First-principles data

Sn in place of one Si atom 4.4 Å below the Si-terminated tetragonal MoSi2(112) surface was studied in rev-vdW-DF2 (remark: this method missed its lab check on pure metals), where its substitution energy referenced to solid α-Sn and solid Si equals 1.79 eV. Within r²SCAN+rVV10 on rescaled rev-vdW-DF2 geometries, a substitutional cobalt impurity on a host site 0.7 Å below the stepped (211) face of iridium (remark: the same calculation in rev-vdW-DF2 missed its lab check on pure metals) is found to have an energy change on replacing one Ir with Co (solid Ir and ferromagnetic solid Co reservoirs) of -0.03 eV and an energy of segregation from the corresponding site 4.6 Å deep to this site (negative if favorable) of -0.17 eV. Within BEEF-vdW on rescaled rev-vdW-DF2 geometries, substitutional Sb at a site 2.2 Å below the W(110) surface (remark: the same calculation in rev-vdW-DF2 missed its lab check on pure metals) is found to have a substitution energy of Sb for W (Sb referenced to gas-phase SbH3 minus 3/2 H2, W to solid W) of 1.02 eV and an energy of segregation from the corresponding site 4.4 Å deep to this site (negative if favorable) of 0.18 eV. Within rev-vdW-DF2, the Si-terminated NiSi2(111) surface with one Si atom at 4.6 Å depth replaced by Nb (remark: this method missed its lab check on pure metals) is found to have a substitution energy E_sub (Nb on the Si site, elemental solid reference states) of 0.64 eV. Within r²SCAN+rVV10 on rescaled rev-vdW-DF2 geometries, Sn_Co in CoSi(100) (Co/Si-terminated, site depth 4.3 Å) (remark: the same calculation in rev-vdW-DF2 missed its lab check on pure metals; the slab may have a lower magnetic state; the clean slab may be magnetic) is found to have a substitution energy (Sn taken from solid α-Sn, Co returned to ferromagnetic solid Co) of 4.99 eV. Within BEEF-vdW on rescaled rev-vdW-DF2 geometries, the Si-terminated Mo3Si(110) surface with one Si atom at 3.2 Å depth replaced by Mo (remark: the same calculation in rev-vdW-DF2 missed its lab check on pure metals) is found to have a substitution energy E_sub (Mo on the Si site, elemental solid reference states) of 2.14 eV. Pd in place of one Ni atom 1.7 Å below the Ni/Si-terminated NiSi(111) surface (axes b < a < c) was studied in rev-vdW-DF2 (remark: this method missed its lab check on pure metals), where its incorporation energy of Pd in place of Ni with respect to crystalline Pd and ferromagnetic crystalline Ni equals 0.14 eV and its energy of segregation from the corresponding site 4.0 Å deep to this site (negative if favorable) equals -0.08 eV. Within RPBE on rescaled rev-vdW-DF2 geometries, B in place of one Ru atom in the top plane of the Al/Ru-terminated RuAl(110) surface (B relaxes off the site) (remark: the same calculation in rev-vdW-DF2 missed its lab check on pure metals) is found to have a substitution energy of B for Ru (B referenced to gas-phase BH3 minus 3/2 H2, Ru to solid Ru) of 0.03 eV and an energy of segregation from the corresponding site 4.2 Å deep to this site (negative if favorable) of -1.32 eV. Within RPBE on rescaled rev-vdW-DF2 geometries, substitutional O at a site 5.2 Å below the Rh(110) surface (O does not stay on-site when relaxed) (remark: the same calculation in rev-vdW-DF2 missed its lab check on pure metals) is found to have a substitution energy of O for Rh (O referenced to gas-phase H2O minus H2, Rh to solid Rh) of 3.74 eV. substitutional C at a site 1.4 Å below the Mo(100) surface (C does not stay on-site when relaxed) was studied in r²SCAN+rVV10 on rescaled rev-vdW-DF2 geometries (remark: the same calculation in rev-vdW-DF2 missed its lab check on pure metals; metastable, as a structure with a displaced host atom lies lower), where its reaction energy for C substitution on the Mo site, consuming CH4(g) and producing 2 H2(g) and Mo(s) equals 2.32 eV and its energy of segregation from the corresponding site 4.6 Å deep to this site (negative if favorable) equals -1.84 eV. Within r²SCAN+rVV10 on rescaled rev-vdW-DF2 geometries, C substituting for one Sc atom at a depth of 4.9 Å in Al/Sc-terminated Al3Sc(111) (C does not stay on-site when relaxed) (remark: the same calculation in rev-vdW-DF2 missed its lab check on pure metals) is found to have a reaction energy for C substitution on the Sc site, consuming CH4(g) and producing 2 H2(g) and Sc(s) of 4.94 eV. Within r²SCAN+rVV10 on rescaled rev-vdW-DF2 geometries, the Si-terminated TaSi2(10-12) surface with one Si atom at 0.4 Å depth replaced by Ti (remark: the same calculation in rev-vdW-DF2 missed its lab check on pure metals) is found to have a substitution energy E_sub (Ti on the Si site, elemental solid reference states) of 0.91 eV and an energy of segregation from the corresponding site 4.2 Å deep to this site (negative if favorable) of -0.02 eV. Co in place of one Ru atom in the top plane of the Ru(0001) surface was studied in BEEF-vdW on rescaled rev-vdW-DF2 geometries (remark: the same calculation in rev-vdW-DF2 missed its lab check on pure metals), where its energy change on replacing one Ru with Co (solid Ru and ferromagnetic solid Co reservoirs) equals 0.16 eV. Within r²SCAN+rVV10 on rescaled rev-vdW-DF2 geometries, substitutional H at a top-layer Si site of the Si-terminated tetragonal WSi2(112) surface (H sits at the side of the vacancy, whose formation is included) (remark: the same calculation in rev-vdW-DF2 missed its lab check on pure metals) is found to have a substitution energy (H taken from gaseous ½ H2, Si returned to solid Si) of 0.39 eV and an energy of segregation from the corresponding site 4.4 Å deep to this site (negative if favorable) of -1.85 eV. Within rev-vdW-DF2, Ru in place of one Ti atom 0.6 Å below the Si/Ti-terminated C54-TiSi2(131) surface (axes a < b < c) (remark: this method missed its lab check on pure metals) is found to have a substitution energy E_sub (Ru on the Ti site, elemental solid reference states) of -0.20 eV and an energy of segregation from the corresponding site 4.6 Å deep to this site (negative if favorable) of -0.57 eV. Within rev-vdW-DF2, one Zn atom filling a single Nb vacancy 3.3 Å beneath the Si-terminated (10-12) facet of NbSi2 (remark: this method missed its lab check on pure metals) is found to have a substitution energy E_sub (Zn on the Nb site, elemental solid reference states) of 3.13 eV and an energy of segregation from the corresponding site 4.1 Å deep to this site (negative if favorable) of -0.48 eV. Within RPBE on rescaled rev-vdW-DF2 geometries, the Si-terminated IrSi(011) surface with one Si atom at 4.5 Å depth replaced by N (unit cell with b < a < c, N leaves the site during geometry optimization) (remark: the same calculation in rev-vdW-DF2 missed its lab check on pure metals) is found to have a substitution energy of N for Si (N referenced to gas-phase NH3 minus 3/2 H2, Si to solid Si) of 5.48 eV. Within rev-vdW-DF2, Pt in place of one Cu atom in the top plane of the Cu(100) surface (remark: this method missed its lab check on pure metals) is found to have a substitution energy E_sub (Pt on the Cu site, elemental solid reference states) of -0.33 eV and an energy of segregation from the corresponding site 5.4 Å deep to this site (negative if favorable) of 0.22 eV. Within DFT-r2SCAN, Al on Ru's site in amorphous Ru46W28N26 (mean over sites) (remark: not checked against measurements; a learned potential made the glass; only 2 sites gave a value) is found to have a substitution energy relative to bulk Al and bulk Ru of -1.26 eV. In in place of one Ni atom 2.0 Å below the ferromagnetic Ni(111) surface was studied in BEEF-vdW on rescaled rev-vdW-DF2 geometries (remark: the same calculation in rev-vdW-DF2 missed its lab check on pure metals), where its substitution energy ΔE_sub (In source: InH3 gas minus 3/2 H2, Ni sink: bulk ferromagnetic Ni) equals -1.67 eV and its energy of segregation from the corresponding site 4.0 Å deep to this site (negative if favorable) equals -0.05 eV. Within BEEF-vdW on rescaled rev-vdW-DF2 geometries, I_Co in CoSi2(110) (Co/Si-terminated, site depth 3.8 Å) (remark: the same calculation in rev-vdW-DF2 missed its lab check on pure metals) is found to have an E_sub (I from HI(g) − ½ H2(g), Co to FM bulk Co) of 5.09 eV. substitutional Mg at a site 4.6 Å below the Pt(111) surface was studied in BEEF-vdW on rescaled rev-vdW-DF2 geometries (remark: the same calculation in rev-vdW-DF2 missed its lab check on pure metals), where its substitution energy E_sub (Mg on the Pt site, elemental solid reference states) equals -2.46 eV. Within r²SCAN+rVV10 on rescaled rev-vdW-DF2 geometries, N substituting for one Ir atom at a depth of 2.3 Å in Al/Ir-terminated IrAl(110) (N does not stay on-site when relaxed) (remark: the same calculation in rev-vdW-DF2 missed its lab check on pure metals) is found to have a substitution energy of N for Ir (N referenced to gas-phase NH3 minus 3/2 H2, Ir to solid Ir) of 3.73 eV and an energy of segregation from the corresponding site 4.4 Å deep to this site (negative if favorable) of -0.42 eV. substitutional B at the Cu site 1.0 Å below the Al-terminated θ-CuAl2(001) surface was studied in BEEF-vdW on rescaled rev-vdW-DF2 geometries (remark: the same calculation in rev-vdW-DF2 missed its lab check on pure metals), where its substitution energy of B for Cu (B referenced to gas-phase BH3 minus 3/2 H2, Cu to solid Cu) equals 0.12 eV and its energy of segregation from the corresponding site 3.5 Å deep to this site (negative if favorable) equals -0.44 eV.